First-principles data

According to r²SCAN+U+rVV10, triclinic CsAg2MnCl6 (cesium silver manganese chloride) (space group P-1) has a mean atoms-in-molecules (AIM) basin volume for Cs of 38.4 Å3, a mean atoms-in-molecules (AIM) basin volume for Ag of 17.8 Å3, a mean atoms-in-molecules (AIM) basin volume for Mn of 11.1 Å3 and a mean atoms-in-molecules (AIM) basin volume for Cl of 29.6 Å3.

At the r²SCAN level, orthorhombic Eu-Rh-Ir compound EuRhIr (space group Imma) shows a nearest-neighbour Ir–Ir distance of 2.66 Å, a distance between the nearest rhodium and iridium atoms of 2.69 Å and a distance between the nearest europium and rhodium atoms of 3.13 Å.